Computed values

crystal, method, remark, ΔEf [eV]
fourfold vacancy in ZrO2 at Δμ(O) = −2 eV, "VASP (HSE06 single points, Freysoldt)", Fermi level 2 eV below the conduction edge, 3.93